| Formula | Space group | Case | Theory | Theoretical band gap [eV] |
|---|---|---|---|---|
| ZrCdH3 | Cmcm | - | PW91 | 0.00 |
| Mo2SSe3 | - | ultrathin sheet, isotropic in-plane strain of +0.8% | PBEsol | 1.52 |